Within dielectric-dependent range-separated hybrid r2SCAN, a freestanding 2H-phase WS2 monolayer with one W atom replaced by Mo under 2% in-plane biaxial compression (remark: a charge is only barely stable) is found to have a most stable charge state for E_F at midgap of 0.00 e, a highest stable charge state of 0.00 e and a stable charge state, min. of -1 e.